Simulation summary

melilite-type Ba$_{2}$ZnGe$_{2}$OS$_{6}$ | DD-r2SCANH with spin-orbit coupling | excess of the least direct gap over the band gap by DD-r2SCANH: 0.00 eV
K$_{3}$TlTiO$_{2}$F$_{4}$ (#8) | DD-r2SCANH with spin-orbit coupling | excess of the least direct gap over the band gap by DD-r2SCANH: 0.15 eV
InNbMoO$_{7}$ (#11) | DD-r2SCANH with spin-orbit coupling | excess of the least direct gap over the band gap by DD-r2SCANH: 0.19 eV
Pb2TiGeO6 (Fm-3m) | DD-r2SCANH with spin-orbit coupling | excess of the least direct gap over the band gap by DD-r2SCANH: 0.21 eV
chalcopyrite GaAlAs2 (I-42d) | DD-r2SCANH with spin-orbit coupling | excess of the least direct gap over the band gap by DD-r2SCANH: 0.00 eV
Rb$_{2}$Zn$_{3}$S$_{4}$ (#72) | DD-r2SCANH with spin-orbit coupling | excess of the least direct gap over the band gap by DD-r2SCANH: 0.00 eV
SiPSe (#5) | DD-r2SCANH with spin-orbit coupling | excess of the least direct gap over the band gap by DD-r2SCANH: 0.18 eV
magnesium boronitride (#123) | DD-r2SCANH | excess of the least direct gap over the band gap by DD-r2SCANH: 0.23 eV
Ba$_{4}$Lu$_{2}$ScHO$_{7}$I$_{2}$ (#107) | DD-r2SCANH with spin-orbit coupling | excess of the least direct gap over the band gap by DD-r2SCANH: 0.21 eV
Si$_{3}$B$_{2}$N$_{6}$ (#217) | DD-r2SCANH | excess of the least direct gap over the band gap by DD-r2SCANH: 0.02 eV
Ti$_{2}$GeO$_{6}$ (#136) | DD-r2SCANH with spin-orbit coupling | excess of the least direct gap over the band gap by DD-r2SCANH: 0.00 eV
BaYCuS$_{3}$ (#63) | DD-r2SCANH with spin-orbit coupling | excess of the least direct gap over the band gap by DD-r2SCANH: 0.23 eV
α-silver aluminum oxide | DD-r2SCANH with spin-orbit coupling | excess of the least direct gap over the band gap by DD-r2SCANH: 1.40 eV
Zr$_{4}$O$_{11}$H$_{6}$ (#5) | DD-r2SCANH with spin-orbit coupling | excess of the least direct gap over the band gap by DD-r2SCANH: 0.00 eV
Sm$_{4}$(HO$_{2}$)(SeO$_{4}$)$_{4}$(OH)$_{3}$ (#1) | DD-r2SCANH (remark: 4f levels left out) | excess of the least direct gap over the band gap by DD-r2SCANH: 0.08 eV
BiCuSnO$_{2}$S (#129) | DD-r2SCANH with spin-orbit coupling | excess of the least direct gap over the band gap by DD-r2SCANH: 0.18 eV